We ran r2SCAN+rVV10 on TDMAHf adsorbed on clean ZrN(100) (non-dissociative adsorption, θ = 0.73 nm⁻²) and found that its deformation energy of the surface is 0.44 eV, its deformation energy of the adsorbate is 2.12 eV, its interaction energy of the deformed adsorbate and surface is -6.01 eV and its nonlocal dispersion term of the adsorption energy is -1.21 eV.

When ZrCp(NMe2)3 adsorbed on fluorinated monoclinic ZrO2(-111), with 18.0 F per nm² (non-dissociative adsorption, θ = 0.75 nm⁻²) is calculated with r2SCAN+rVV10 (remark: the surface is metastable, as it has a lower form; a bond of the surface opens), the deformation energy of the surface is 1.28 eV, the deformation energy of the adsorbate is 1.37 eV, the interaction energy of the deformed adsorbate and surface is -3.87 eV and the nonlocal dispersion term of the adsorption energy is -0.80 eV.

When O2 on Ge(110) whose top Ge atoms each carry one H (non-dissociative adsorption, θ = 0.74 nm⁻²) is calculated with r2SCAN+rVV10 (remark: at best metastable, as a reacted form is lower in r2SCAN+rVV10), the deformation energy of the surface is 0.00 eV, the deformation energy of the adsorbate is 0.00 eV, the interaction energy of the deformed adsorbate and surface is -0.10 eV, the nonlocal dispersion term of the adsorption energy is -0.06 eV, the zero-point energy change on adsorption is 0.01 eV and the highest harmonic wavenumber of the adsorbate is 1614 cm-1.

We ran r2SCAN+rVV10 on Ru(EtCp)2 adsorbed on bare In0.5Ga0.5As(110) (non-dissociative adsorption, θ = 0.51 nm⁻²) (remark: the alloy is an ordered stand-in) and found that its deformation energy of the surface is 0.07 eV, its deformation energy of the adsorbate is 0.03 eV, its interaction energy of the deformed adsorbate and surface is -1.11 eV and its nonlocal dispersion term of the adsorption energy is -0.58 eV.

When the SiHCl3 adsorption complex on clean Ta(110) (non-dissociative adsorption, θ = 0.81 nm⁻²) is calculated with r2SCAN+rVV10 (remark: at best metastable, as a reacted form is lower in r2SCAN+rVV10), the deformation energy of the surface is 0.08 eV, the deformation energy of the adsorbate is 0.01 eV, the interaction energy of the deformed adsorbate and surface is -0.60 eV, the nonlocal dispersion term of the adsorption energy is -0.45 eV, the zero-point energy change on adsorption is 0.00 eV and the highest harmonic wavenumber of the adsorbate is 2296 cm-1.

When the N2H4 adsorption complex on clean Al(111) (non-dissociative adsorption, θ = 0.91 nm⁻²) is calculated with r2SCAN+rVV10, the deformation energy of the surface is 0.08 eV, the deformation energy of the adsorbate is 0.13 eV, the interaction energy of the deformed adsorbate and surface is -1.14 eV, the nonlocal dispersion term of the adsorption energy is -0.17 eV, the zero-point energy change on adsorption is 0.06 eV and the highest harmonic wavenumber of the adsorbate is 3466 cm-1.

We ran r2SCAN+rVV10 on C2H4 adsorbed on aminated monoclinic HfO2(001), with 3.8 bridging NH2 and 3.8 bridging OH per nm² (non-dissociative adsorption, θ = 0.95 nm⁻²) (remark: the surface is metastable, as it has a lower form) and found that its deformation energy of the surface is 0.01 eV, its deformation energy of the adsorbate is 0.00 eV, its interaction energy of the deformed adsorbate and surface is -0.38 eV, its nonlocal dispersion term of the adsorption energy is -0.20 eV, its zero-point energy change on adsorption is 0.04 eV and its highest harmonic wavenumber of the adsorbate is 3219 cm-1.

We ran r2SCAN+rVV10 on NiCp2 adsorbed on Si(111), with one H on each top Si atom (coverage 0.87 per nm², intact) and found that its deformation energy of the surface is 0.00 eV, its deformation energy of the adsorbate is 0.00 eV, its interaction energy of the deformed adsorbate and surface is -0.36 eV and its nonlocal dispersion term of the adsorption energy is -0.31 eV.

We ran r2SCAN+rVV10 on acetylacetone (enol) adsorbed on bare WC(0001), ending in W (non-dissociative adsorption, θ = 1.14 nm⁻²) and found that its deformation energy of the surface is 0.33 eV, its deformation energy of the adsorbate is 2.73 eV, its interaction energy of the deformed adsorbate and surface is -5.94 eV and its nonlocal dispersion term of the adsorption energy is -0.81 eV.

We ran r2SCAN+rVV10 on ZrCl4 adsorbed on the clean InAs(110) surface (non-dissociative adsorption, θ = 0.64 nm⁻²) and found that its deformation energy of the surface is 0.41 eV, its deformation energy of the adsorbate is 1.63 eV, its interaction energy of the deformed adsorbate and surface is -3.35 eV, its nonlocal dispersion term of the adsorption energy is -0.44 eV, its zero-point energy change on adsorption is 0.01 eV and its highest harmonic wavenumber of the adsorbate is 395 cm-1.

We ran r2SCAN+rVV10 on RuCp2 adsorbed on diamond(111), with one H on each top C atom (coverage 1.14 per nm², intact) and found that its deformation energy of the surface is 0.00 eV, its deformation energy of the adsorbate is 0.00 eV, its interaction energy of the deformed adsorbate and surface is -0.46 eV and its nonlocal dispersion term of the adsorption energy is -0.41 eV.

We ran r2SCAN+rVV10 on InMe3 adsorbed on bare Nb(110) (coverage 0.81 per nm², intact) (remark: at best metastable, as a reacted form is lower in r2SCAN+rVV10) and found that its deformation energy of the surface is 0.57 eV, its deformation energy of the adsorbate is 2.53 eV, its interaction energy of the deformed adsorbate and surface is -5.42 eV and its nonlocal dispersion term of the adsorption energy is -0.51 eV.

When hexafluorobutadiene adsorbed on hydroxylated β-Ga2O3(010), with 5.8 terminal OH and 5.8 bridging OH per nm² (non-dissociative adsorption, θ = 0.73 nm⁻²) is calculated with r2SCAN+rVV10, the deformation energy of the surface is 0.06 eV, the deformation energy of the adsorbate is 0.02 eV, the interaction energy of the deformed adsorbate and surface is -0.76 eV and the nonlocal dispersion term of the adsorption energy is -0.38 eV.

We ran r2SCAN+rVV10 on NH2 adsorbed on unpassivated 4H-SiC(11-20) (non-dissociative adsorption, θ = 0.93 nm⁻²) and found that its deformation energy of the surface is 0.98 eV, its deformation energy of the adsorbate is 0.03 eV, its interaction energy of the deformed adsorbate and surface is -4.46 eV, its nonlocal dispersion term of the adsorption energy is -0.12 eV, its zero-point energy change on adsorption is 0.19 eV and its highest harmonic wavenumber of the adsorbate is 3592 cm-1.

We ran r2SCAN+rVV10 on InMe3 adsorbed on InP(100)-(2×2), ending in P dimers with one H each (non-dissociative adsorption, θ = 0.72 nm⁻²) (remark: at best metastable, as a reacted form is lower in r2SCAN+rVV10) and found that its deformation energy of the surface is 0.08 eV, its deformation energy of the adsorbate is 0.13 eV, its interaction energy of the deformed adsorbate and surface is -1.22 eV and its nonlocal dispersion term of the adsorption energy is -0.35 eV.

We ran r2SCAN+rVV10 on CH4 adsorbed on bare anatase TiO2(001) (coverage 0.78 per nm², intact) (remark: the real surface's reconstruction is left out; the surface is metastable, as it has a lower form) and found that its deformation energy of the surface is 0.00 eV, its deformation energy of the adsorbate is 0.00 eV, its interaction energy of the deformed adsorbate and surface is -0.21 eV, its nonlocal dispersion term of the adsorption energy is -0.11 eV, its zero-point energy change on adsorption is 0.03 eV and its highest harmonic wavenumber of the adsorbate is 3138 cm-1.